Simulation summary

bare Pnma-NiSi(010) (shortest cell edge along b), surface Ni atom (bonded to 6 Si, and to Ti of the adsorbate; 1.5 Å below the adsorbate-free surface's top heavy atom; one of 2 alike) beside intact adsorbed TiI4, adsorbed at an areal density of 0.89/nm² by PBEsol ΔSCF on r2SCAN+rVV10 geometries (remark: its lab check passed, but had no case like this; the thin slab distorts; the surface is metastable, as it has a lower form; partly dissociated, with a bond stretched by over 18%; at best metastable, as a reacted form is lower) => Ni 2p3/2 core-level shift with respect to the substrate line -0.40 eV